C10H16BrN2O2S4Sb (space group P-1)
functional: r2SCAN+rVV10
average Bader volume of N: 10.6 Å3
average Bader volume of H: 6.3 Å3
average Bader volume of Sb: 25.5 Å3
average Bader volume of C: 7.8 Å3
average Bader volume of O: 14.0 Å3
average Bader volume of S: 28.7 Å3